Calculated properties

Task: estimate the LAK ΔSCF on r²SCAN geometries result for an O atom (neighbours In at 2.09 Å (which has 4 O), In at 2.11 Å (6 O), In at 2.14 Å (5 O); 2.74 Å from the defect) at interstitial H (charge -1; as H on metal; nearest metals In at 1.7 Å, In at 2.0 Å, In at 3.1 Å, In at 3.5 Å and Ga at 3.7 Å) in a-InGaZnO (In:Ga:Zn = 10:1:1) (remark: not checked against measurements; a learned potential made the glass; usually not the lowest form at this charge; without the cell's charged background, about 0.2 eV higher per unit of positive charge).
Answer: O 1s chemical shift in binding energy, referenced to the average of all O sites in the defect-free film -0.36 eV

Task: estimate the LAK on r²SCAN geometries result for an H atom (of a hydroxyl; nearest O at 0.982 and 1.83 Å; its O has In at 2.10 Å (which has 6 O), In at 2.12 Å (6 O)) at interstitial H (charge +1; as a hydroxyl; nearest metals In at 2.5 Å, In at 2.5 Å, In at 2.6 Å, In at 2.9 Å and Ga at 3.0 Å) in amorphous InGaO_x (In/Ga = 2/1) (remark: such values missed their lab check, which had only other elements; a learned potential made the glass).
Answer: ²H C_Q 0.235 MHz and asymmetry parameter η of the electric field gradient tensor 0.07

Q: What does DFT-r2SCAN give for In2O3 (Ia-3) with S on 4.17% of the O sites (1.9×10²¹ cm⁻³) (periodic array of neutral dopants, at the undoped r2SCAN lattice, no spin-orbit coupling) (remark: not checked against measurements)?
A: The doping-induced valence band edge shift (aligned at the host cores) is 0.014 eV, the band-unfolding weight of the VBM state is 94 %, the S contribution to the valence band maximum is 8.8 %, the change in CBM energy due to doping, with the host atom cores as reference is 0.179 eV, the fraction of spectral weight preserved at the conduction band edge is 95 % and the CBM weight on S is 2.5 %.

Task: estimate the PBEsol ΔSCF on r²SCAN+rVV10 geometries result for a surface Ga atom (bonded to 3 N, and to C of the adsorbate; 0.2 Å above the adsorbate-free surface's top heavy atom) beside reacted SiHMe3 (split into C2H7Si (on N) and CH3 (on Ga)) on clean (10-10)-oriented GaN surface (surface concentration Γ = 1.01 nm⁻²) (remark: its lab check passed, but had no case like this; its calibration, in a metal, may not carry over; other products may be lower).
Answer: Ga 2p3/2 binding energy (referenced to the vacuum level of the adsorbate-free surface, calibrated to one measured line) 1121.78 eV

Q: What does DFT-PBEsol give for the band of the bend of OH bonded to Si (mixed with the Si-O stretch of OH bonded to Si; motion of the slab's own bonds; the higher in wavenumber of 2 such; 4 modes per cell) at the reacting site before the step O-SiMe3* + Al2Me6 → O-Al2Me5* + SiMe4 (earlier: SiMe3(NMe2) binds at O-H and loses NMe2 as HNMe2) on α-cristobalite SiO2(101) with 4.9 single silanols per nm² (1.6 nm² cell) (remark: not checked against measurements; rough, from few k-points)?
A: The in-plane IR intensity per cell (x + y) is 350 km/mol.

Task: estimate the r²SCAN on PBEsol geometries result for P randomly substituted for Al in NiAl (nickel monoaluminide) in #221 (defect-to-lattice-site ratio 11.8:100, corresponding to 24% of the aluminum positions) (remark: many defects may have changed form on relaxing; not fully relaxed).
Answer: approximate Ni share of the projected DOS at the Fermi level 86 %, approximate Al share of the projected DOS at the Fermi level 7 % and approximate P share of the projected DOS at the Fermi level 6 %

Q: What does DFT-r2SCAN give for Cl trapped at a vacancy of C in W2C in P-31m (the lowest of the inequivalent C sites) (remark: not checked against measurements; includes the vacancy's move to another kind of site)?
A: The log₁₀ cv for 50% Cl trapping at 100 °C (cv in vacancies per host atom) is -14.1, the log₁₀ cv for 50% Cl trapping at 400 °C (cv in vacancies per host atom) is -8.2 and the log₁₀ cv for 50% Cl trapping at 800 °C (cv in vacancies per host atom) is -5.4.

Task: estimate the HSE06 ΔSCF result for an O atom (bonded to 2 Hf at 1.94 to 1.96 Å with an angle of 136°; 2.5 Å from the defect's centre; 7.0 Å into the amorphous HfO2 from the other interface) at an O vacancy (charge +2; 6.6 Å into the amorphous HfO2 from the interface) in a stack of HfO2 on (001)-oriented Si (remark: atoms' shifts narrowly missed their lab check; one small model of the interface).
Answer: O 1s core-level shift (CLS) referenced to the same atom in the defect-free cell 0.28 eV